DFT results

formula  symmetry  case  experiment  functional  remark  result
ordered Cd0.8Hg0.2Te  No. 82  (100) facet, 5.1 Å thick film  -  RPBE  -  E_vac − E_VBM 5.05 eV
Ga2InSe3  No. 8  atomically thin sheet, 2-layer slab  -  LDA  doubtful  EA 4.54 eV
CdCaAg4N2I2  No. 139  -  -  PBEsol  -  density of states within about 0.4 eV of the Fermi energy 0.032 states/eV per atom; G_VRH 22.19 GPa; E_Hill 61.00 GPa; highest phonon frequency at q = 0 for the cell used in the calculation 423.9 cm-1
FeAl2O4  Fd-3m  -  -  PBE  doubtful: the average over energy may be far from the value at the Fermi level itself, and can even change the other way  density of states within about 0.4 eV of the Fermi energy 0.395 states/eV per atom
ordered Sc0.5Ga0.5N  No. 59  (010) facet, 9.0 Å thick film  -  LDA  -  E_vac − E_VBM 4.61 eV
ordered AlSb0.25P0.75  No. 215  -  -  PBEsol  -  V/N 22.4 Å3/atom
Ta3Ge4Si2  No. 5  (001) facet, 20.0 Å thick film  -  SevenNet-l3i5 (machine-learned potential)  -  surface formation energy 1.55 J/m^2
NiPdSi  No. 189  (10-10) facet, 21.3 Å thick film  -  PBE  -  work function φ 4.71 eV
rock-salt PbSe  Fm-3m  (001) surface, 9.3 Å film  bulk PbSe (rocksalt, Fm-3m): smallest direct gap = 0.29 eV (300 K)  HSE06  -  calculated direct band gap 1.171 eV
ordered CdSe0.2Te0.8  No. 160  -  -  PBEsol  -  formation energy from the elements -0.41 eV per atom
cubic TiSrO3  -  -  band gap = 3.22 eV  PBE  -  calculated band-gap energy 1.88 eV
Ir  -  -  -  PBEsol  -  density of states within about 0.2 eV of the Fermi energy 0.910 states/eV per atom; average Fermi velocity 7.917 10⁵ m/s
Ga3PAs2  Imm2  (010) surface, 18.0 Å film  -  LDA  -  E_vac − E_VBM 5.16 eV
BiSbSe2Te  R-3m  sheet, 2 layers  -  HSE06@PBE  -  E_vac − E_VBM 5.39 eV
Mo2SSe3  P3m1  Sc substituting for Mo (next to 6 Se), 1 in 8  -  LDA  doubtful: it includes the strain energy of another functional's geometry  substitutional energy 0.06 eV
ordered In0.25Ga0.75Sb  No. 215  cadmium dopant on an indium site, on 1 of 4 sublattice sites  -  PBEsol  -  calculated energy gap between occupied and unoccupied states 0.000 eV